Calculated properties

We ran transition-state theory on HSE06-D3(BJ)//r2SCAN+rVV10 on (cyclopentadienyl)trimethoxohafnium adsorbed on a full inhibitor layer of acetic acid (bound by AcOH + OH* → C2H3O2* + H2O; 3.4 per nm²), less one molecule per cell, on amorphous SiO2 film surface with an areal OH density of 4.1/nm² (1.45 nm² cell) (remark: not checked against measurements; one patch of a glass that a learned potential made; the slab has a lower form; with estimated vibrations) and found that its Arrhenius activation energy of molecular desorption at 250 °C is 0.99 eV, its log10[k_des,mol (s⁻¹)] at 150 °C is 10.1 and its log10[k_des,mol (s⁻¹)] at 250 °C is 12.3.